Computed values

Cr3 Ta4 (Cmmm, orthorhombic); r2SCAN; unit-cell parameter a: 4.867 angstrom; cell parameter along the b axis: 8.427 angstrom; unit-cell edge length c: 5.236 angstrom
La2 Mg6 Si3 (P31m, trigonal); r2SCAN; unit-cell parameter a: 8.215 angstrom; unit-cell edge length c: 4.351 angstrom
Au2 Ga1 Y3 (P4/mmm, tetragonal), point defect Sc_Y (next to 4 Au and 4 Ga), 1 in 12; r2SCAN; unit-cell parameter a: 3.566 angstrom; unit-cell edge length c: 10.69 angstrom; doped-site bond distance d_avg, averaged over the 8 nearest neighbours: 2.953 angstrom; lattice volume change on a per-atom basis: -1.438 %
MgCdIn4O8 (C2/m), Ge substituting for In (6-fold site), 1 in 8; r2SCAN; unit-cell parameter a: 10.89 angstrom; cell parameter along the b axis: 6.392 angstrom; unit-cell edge length c: 6.318 angstrom; doped-site bond distance d_avg, averaged over the 6 nearest neighbours: 1.953 angstrom; lattice volume change on a per-atom basis: -1.760 %
Ag2InBSe4 (P1); r2SCAN; unit-cell parameter a: 8.385 angstrom; cell parameter along the b axis: 8.385 angstrom; unit-cell edge length c: 12.22 angstrom
post-titanite CaGe₂O₅, point defect Te_Ge (6-fold site), 1 in 8; HSE06; unit-cell parameter a: 7.566 angstrom; cell parameter along the b axis: 8.350 angstrom; unit-cell edge length c: 5.798 angstrom; doped-site bond distance d_avg, averaged over the 6 nearest neighbours: 2.134 angstrom; lattice volume change on a per-atom basis: 5.420 %
Cu2C3S3 (P-1); r2SCAN; unit-cell parameter a: 3.880 angstrom; cell parameter along the b axis: 8.243 angstrom; unit-cell edge length c: 8.321 angstrom
Ag1 Au1 Pd1 Sn1 (P3m1, trigonal); r2SCAN; unit-cell parameter a: 3.147 angstrom; unit-cell edge length c: 8.703 angstrom; calculated density: 11.79 g/cc; average nearest-neighbor distance: 2.762 angstrom; min. internuclear distance: 2.690 angstrom